1. inward migration of atomic oxygen at the (111) surface of iridium, 6 O adatoms per cell (10.3 per nm²), the least tightly bound one going from its lowest-energy adsorbed state to its lowest-energy absorbed state up to 2.15 Å deep, the rest staying on the surface: rev-vdW-DF2 + harmonic transition-state theory (remark: not checked against measurements; the saddle leads to a state with a displaced host atom) lg(k/s⁻¹) at 200 °C -12.9, lg(k/s⁻¹) at 300 °C -8.4, lg(k/s⁻¹) at 400 °C -5.3